We ran GGA-PBEsol on BaZn2Si2 in P-3m1 and found that its lowest zone-center optical phonon frequency (negative if imaginary) is 23.87 cm^-1.
When InNZr₂ in P6₃/mmc ((0001)-plane biaxial strain: +1.5%, cell clamped out of plane) is calculated with HSE, the lowest zone-center optical phonon frequency (negative if imaginary) is 63.94 cm^-1.
When GeFBr in Pmn21 is calculated with DD-RSH-CAM, the calculated band gap E_g is 4.57 eV.
When B₆MgNb₂ in P6/mmm is calculated with r²SCAN, the mean density of states in a window of roughly ±0.2 eV centred on E_F is 0.152 states/eV per atom.